Computed values

B2 TiRe was studied in r2SCAN meta-GGA, where its elastic tensor component C$_{11}$ equals 376 GPa, its elastic tensor component C$_{12}$ equals 174 GPa and its elastic tensor component C$_{44}$ equals 67.4 GPa.
CsMg4BiSb2 in P4/mmm was studied in r²SCAN+rVV10, where its mean Cs Bader volume equals 41.8 Å^3, its mean Mg Bader volume equals 8.1 Å^3, its mean Bi Bader volume equals 59.7 Å^3 and its mean Sb Bader volume equals 62.4 Å^3.
Y2NiIr3P4 in P-4m2 was studied in r2SCAN meta-GGA, where its elastic tensor component C$_{11}$ equals 241 GPa, its elastic tensor component C$_{12}$ equals 150 GPa, its elastic tensor component C$_{13}$ equals 149 GPa, its elastic tensor component C$_{33}$ equals 292 GPa, its elastic tensor component C$_{44}$ equals 69.1 GPa and its elastic tensor component C$_{66}$ equals 30.6 GPa.
GaSnF$_4$ in C2/m was studied in r2SCAN meta-GGA, where its splitting of the top two valence bands equals 0.20 eV.
Within HSE06 hybrid DFT, FeNi$_2$ZnC in P4/mmm is found to have a calculated energy gap of 0.00 eV.
Within r2SCAN meta-GGA, La3B2N3 in P2/m is found to have a σ$_{abs}$/V for a small spherical nanoparticle in water at λ = 400–700 nm of 19 μm²/μm³ and a σ$_{abs}$/V for a small spherical nanoparticle in water at λ = 700–1350 nm of 11 μm²/μm³.
Within r²SCAN+U, Co$_6$OF$_{11}$ in Amm2 is found to have a J$_s$ of 0.056 T.
Sr$_3$Pt$_2$Cu$_4$ in C2/m was studied in r2SCAN meta-GGA, where its Re ε$_r$ at 633 nm wavelength equals 2.4 and its absorptive part ε$_2$ of the complex permittivity for 633 nm light equals 11.
Within r2SCAN meta-GGA, Au$_5$Sn in P$\bar{1}$ is found to have a reflectivity at 450 nm of 58 %, a reflectivity at 550 nm of 74 %, a reflectivity at 633 nm of 78 % and a reflectivity at 650 nm of 79 %.
Within r2SCAN meta-GGA, Ni$_5$Ge$_2$ in Cccm is found to have an atomic volume of 11.6 Å3/atom.
La$_6$CSe$_5$ in C2/m was studied in r²SCAN+rVV10, where its Re ε$_r$ at 633 nm wavelength equals 2.2 and its absorptive part ε$_2$ of the complex permittivity for 633 nm light equals 3.2.
Sr$_3$Ni$_6$As$_2$P$_4$ in Immm was studied in HSE06 hybrid DFT, where its calculated energy gap equals 0.00 eV.
Within r2SCAN meta-GGA, Mg$_4$HfPt$_{15}$ in P4/mmm is found to have a N(E$_F$) with SOC of 0.86 per eV per atom and an E$_{coh}$ (SOC) of 5.21 eV atom⁻¹.
Within r2SCAN meta-GGA, Ni$_4$Cu in I4/m is found to have an atomic volume of 10.7 Å3/atom.
SrCeTcN4 in P21/m was studied in r2SCAN meta-GGA, where its splitting between the top valence band and the next same-spin band equals 2.03 eV.
Within r2SCAN meta-GGA, Ca2Pd2Cu in C2/c is found to have an electron occupation of the 4d subshell per palladium atom of 9.6, an occupied Pd 4d band centre relative to E$_F$ of -2.98 eV, an electron occupation of the 3d subshell per copper atom of 9.8 and an occupied Cu 3d band centre relative to E$_F$ of -2.56 eV.
Within r2SCAN meta-GGA, SrMg$_6$In$_2$ in P4/mmm is found to have an In NQCC (absolute value) of 92.9 MHz and a frequency of the uppermost In NQR line of 15.5 MHz.
Ta$_2$Nb$_3$Mo$_4$ in P$\bar{3}$m1 was studied in r2SCAN meta-GGA, where its zz component of the Ta electric-field-gradient tensor in its principal axis system equals 2.00 ×10²¹ V/m², its Ta quadrupolar asymmetry parameter η$_Q$ equals 0.00, its Ta NQCC (absolute value) equals 154 MHz and its frequency of the uppermost Ta NQR line equals 32.9 MHz.
HfBe in Cmcm was studied in r2SCAN meta-GGA, where its shortest Be–Be distance equals 2.23 Å and its nearest-neighbour bond length d(Hf–Be) equals 2.65 Å.
Tl3La2USe6 in C2/m was studied in r²SCAN+rVV10 shifted to the HSE06 gap, where its calculated blueshift of the absorption onset from the bandgap equals 0.01 eV, its direct optical absorption onset E$_{onset}$ at 10 μm⁻¹ equals 1.71 eV, its direct-transition absorption coefficient α(589 nm) equals 10 per μm and its theoretical maximum power conversion efficiency of a 0.5 μm thick solar cell from direct absorption equals 29.5 %.
HfNbSnB in P$\bar{3}$m1 was studied in r2SCAN meta-GGA, where its calculated energy gap equals 0.00 eV.
Within r2SCAN meta-GGA, RbAgMoO$_4$ in P2$_1$/m is found to have a calculated minimum direct band gap of 3.08 eV.
Within HSE06 hybrid DFT, Re2OBr8 in P-1 is found to have a calculated minimum direct band gap of 0.91 eV.
Within r2SCAN meta-GGA, CaMgAu$_4$ in P6/mmm is found to have a reflectivity at 450 nm of 62 %, a reflectivity at 550 nm of 73 %, a reflectivity at 633 nm of 71 % and a reflectivity at 650 nm of 71 %.
ordered Hf$_{1.5}$Zr$_{0.5}$Zn in P4/mmm was studied in r2SCAN meta-GGA, where its electronic density of states at the Fermi level N(E$_F$) equals 0.65 per eV per atom.
Ba$_2$GaGeP in P2$_1$/m was studied in r²SCAN+rVV10, where its m$_e$* along b equals 0.31 m0, its electron mass 10° off the [101] direction equals 0.40 m0 and its electron mass 4° off the [10$\bar{1}$] direction equals 1.7 m0.
Within r²SCAN+U+rVV10, BaSr$_2$MnBr$_8$ in P2/m is found to have a nearest-neighbour bond length d(Mn–Br) of 2.70 Å, a nearest-neighbour bond length d(Sr–Br) of 3.03 Å and a nearest-neighbour bond length d(Ba–Br) of 3.15 Å.
BaAgAs in P$\bar{6}$m2 was studied in HSE06 hybrid DFT, where its calculated energy gap equals 0.51 eV.
Within r²SCAN+rVV10, Na$_2$ZnGeBr$_6$ in R3 is found to have a nearest-neighbour bond length d(Zn–Br) of 2.33 Å, a nearest-neighbour bond length d(Ge–Br) of 2.55 Å and a nearest-neighbour bond length d(Na–Br) of 2.90 Å.
Within r2SCAN meta-GGA, Mg6IrPt2 in P-3m1 is found to have an iridium 5d density of states at the Fermi energy per eV per iridium atom of 0.45 and a platinum 5d density of states at the Fermi energy per eV per platinum atom of 0.21.
SrLa$_2$Cu$_2$ in P4/mbm was studied in r2SCAN meta-GGA, where its ω$_p$ equals 2.79 eV, its rms electron group velocity at E$_F$ equals 2.97 ×10⁵ m/s, its resistivity–mean free path product (ρλ) equals 20.2 ×10⁻¹⁶ Ω m², its lowest plasma frequency ω$_p$ equals 2.61 eV, its maximum plasma energy ħω_p equals 3.11 eV and its ρ$_{0λ}$ along the best axis equals 15.1 ×10⁻¹⁶ Ω m².
Co$_7$NiSi$_{16}$ in Fm$\bar{3}$m was studied in r2SCAN meta-GGA, where its mean Co Bader volume equals 13.3 Å^3, its mean Ni Bader volume equals 13.6 Å^3 and its mean Si Bader volume equals 12.2 Å^3.